{"compound": "CdMgO6Sn2", "space_group": "R3, #146", "system": "P = 2.5 GPa", "method": "PBEsol", "volume strain ε_V [%]": -1.706}
{"compound": "LiNa5Se6", "space_group": "P-62m, #189", "system": "P = 6 GPa", "method": "PBEsol", "volume strain ε_V [%]": -14.79}
{"compound": "AlGaP2", "space_group": "P3m1, #156", "system": "P = 0.5 GPa", "method": "PBEsol", "volume strain ε_V [%]": -0.561}
{"compound": "HfZr2TiO8", "space_group": "P-42m", "system": "at 10 GPa", "method": "PBEsol", "volume strain ε_V [%]": -3.911}
{"compound": "IrNa4O4", "space_group": "I4/m, #87", "system": "P = 5 GPa", "method": "PBEsol", "volume strain ε_V [%]": -7.197}
{"compound": "hexagonal-diamond Ge", "system": "P = 3 GPa", "method": "PBEsol", "volume strain ε_V [%]": -4.040}
{"compound": "hexagonal Mg2Ni", "space_group": "P6_222, #180", "system": "P = 15 GPa", "method": "PBE", "volume strain ε_V [%]": -15.01}
{"compound": "Co2GeNi2Si", "space_group": "P-6m2, #187", "system": "P = 8 GPa", "method": "PBE", "volume strain ε_V [%]": -3.614}